vanadium(V) oxide (R3, no. 146) / r²SCAN+U / magnetization M: 0.00 Bohr magnetons per atom
K2PtSe2 (Immm, no. 71) / DFT (PBE) / magnetization M: 0.00 Bohr magnetons per atom